Computed values

[derived from the RPA on formation and cohesion (on r²SCAN's orbitals)] AlB2-type tantalum diboride (space group P6/mmm, no. 191): mass-specific heat of formation −ΔHf/m from the RPA = 0.943 kJ/g
[derived from the RPA on formation and cohesion (on r²SCAN's orbitals)] LaYRhAl4Si2 (space group Amm2): mass-specific heat of formation −ΔHf/m from the RPA = 0.909 kJ/g
[derived from the RPA on formation and cohesion (on r²SCAN's orbitals)] orthorhombic S₄Sc₃ (space group Cmmm, no. 65): mass-specific heat of formation −ΔHf/m from the RPA = 5.553 kJ/g